Calculated properties

r2SCAN's bands fitted to HSE06's (with spin-orbit coupling) predicts that CuAu3Ga2Al2Te8 (space group P2) has an Eg used (HSE06+SOC) of 0.76 eV.